Computed values

| Compound | Space group | System | Functional | Result |
|---|---|---|---|---|
| GeSi2O6 | C222 | -1.2% biaxial strain in the (001) plane | DFT (PBEsol) | unit-cell edge length a 5.081 Å; b lattice parameter 8.936 Å; unit-cell parameter c 5.750 Å; density 2.859 g/cm³; mean nearest-neighbour distance 1.628 Å; distance from silicon to the closest atom in its first coordination shell 1.611 Å |
| ScCu2GaO4 | P-3m1 | at 3 GPa | DFT (PBE) | mean atomic volume 12.1 Å³ per atom |